DFT results

hexagonal La2O3 (space group P-3m1), Sn on La's site, charge 0, spin 1/2, about C3v symmetry, nucleus: La with 7 O at 2.35 to 2.78 Å, 6.43 Å from the atom with the most spin | PBEsol on HSE06 geometries (remark: this charge is never the stable one; the isotropic part lacks core polarization) | isotropic ¹³⁹La hyperfine coupling a 10.2 MHz | axial ¹³⁹La hyperfine coupling b (A∥ = a + 2b) 0.27 MHz